We ran r2SCAN on Sc4NiPd (F-43m) and found that its CIE L* is 81, its CIE a* is -6, its CIELAB b* is 1 and its C* (CIELAB color) is 7.
We ran r2SCAN on Ca3PdPt8 (R3m) and found that its CIE L* is 83, its CIE a* is -2, its CIELAB b* is 6 and its C* (CIELAB color) is 6.
We ran r2SCAN on Y₄CPS₂ (P2/m, no. 10) and found that its CIE L* is 60, its CIE a* is -4, its CIELAB b* is 3 and its C* (CIELAB color) is 5.
When Ca₃RhIn (Fmmm, no. 69) is calculated with r2SCAN, the CIE L* is 81, the CIE a* is 0.00, the CIELAB b* is 8 and the C* (CIELAB color) is 8.
We ran r2SCAN on MgAu₆Ge (I4/mmm, no. 139) and found that its CIE L* is 83, its CIE a* is 4, its CIELAB b* is 2 and its C* (CIELAB color) is 5.
We ran r2SCAN on HfZr₂Se₄ (C2/m, no. 12) and found that its CIE L* is 58, its CIE a* is 13, its CIELAB b* is -2 and its C* (CIELAB color) is 13.
When Cu₃Ag (Cmmm, no. 65) is calculated with r2SCAN, the CIE L* is 86, the CIE a* is 1, the CIELAB b* is 10 and the C* (CIELAB color) is 10.
When Sc₂PSe (R-3m, no. 166) is calculated with r2SCAN, the CIE L* is 59, the CIE a* is 0.00, the CIELAB b* is -6 and the C* (CIELAB color) is 6.